crystal, case, functional, remark, NQCC C_Q for ¹⁷O [MHz]
amorphous InGaZnO4 (cooled at 270 K/ps), "O atom (bonded to 2 In and 1 Ga; 3.83 Å from the defect) at an O vacancy (charge 0; the missing O was bonded to 2 In and 2 Zn; nearest metals In at 1.4 Å, Zn at 2.0 Å, Zn at 2.0 Å, Zn at 3.3 Å and Ga at 3.3 Å)", HSE06 on r2SCAN geometries, such values missed their lab check; a learned potential made the glass; the structure isn't a minimum in HSE06; includes a lasting rearrangement of the glass, 5.56